Calculated properties

* Sn2Zr3Se8 in C2/m: GGA-PBEsol elastic Debye temperature 190.5 K
* HfZrO in P2/m: HSE elastic Debye temperature 448.3 K
* Ag₂FeCuAs₂O₈ in P4̄: PET-OMat-S (machine-learned potential) (remark: doubtful: it relaxed to a cell whose proportions differ from the given one's by over 8%) elastic Debye temperature 238.2 K
* Mg₂Cd₂S₃Se in Amm2: GGA-PBEsol elastic Debye temperature 243.8 K
* Y2TeS in R3m: GGA-PBEsol elastic Debye temperature 335.5 K
* In₃GaN₂As₂ in Cm: GGA-PBEsol elastic Debye temperature 299.4 K
* Zr2AlN in C2/m: r²SCAN elastic Debye temperature 506.6 K
* Ba₂SrS₃ in P3̄m1: GGA-PBEsol elastic Debye temperature 274.3 K
* WPt2Si3 in Pmc21: MACE-MPA-0 (machine-learned potential) elastic Debye temperature 357.4 K
* TiRh₂Ge in I4/mmm: r²SCAN elastic Debye temperature 394.8 K
* CdPbAsSb in Cm: r²SCAN elastic Debye temperature 160.6 K
* Mg₄La₂NiAu in Amm2: GGA-PBEsol elastic Debye temperature 250.1 K
* Cs₂SeTe₂ in Cmc2₁: MACE-MPA-0 (machine-learned potential) (remark: doubtful: it relaxed to a cell whose proportions differ from the given one's by over 8%) elastic Debye temperature 94.76 K
* InGa4NAs4 in Cm: GGA-PBEsol elastic Debye temperature 323.2 K
* MgBeSnPbP4 in I-4: r²SCAN elastic Debye temperature 335.5 K
* AgCu₆ in Immm: GGA-PBEsol elastic Debye temperature 327.1 K
* RuInPb in Imma: PET-OMAD-S (machine-learned potential) elastic Debye temperature 219.2 K
* Ti₃Fe₅RuSiGe₂ in Cm: HSE elastic Debye temperature 657.7 K
* GaNbO₄ in I4₁md: GGA-PBEsol elastic Debye temperature 581.0 K
* Y₃ScPt₄Ag₄ in Cm: PET-MAD-S 1.6 (machine-learned potential) elastic Debye temperature 232.4 K
* Na₅RuO₄ in C2/m: SevenNet-0 (machine-learned potential) elastic Debye temperature 332.0 K
* Y2SSeH2 in P-3m1: GGA-PBEsol elastic Debye temperature 492.2 K
* Zr₂Rh₂SbAs in P4̄m2: HSE elastic Debye temperature 361.4 K
* Ga₃AlP₂As₂ in Fmm2: HSE elastic Debye temperature 408.0 K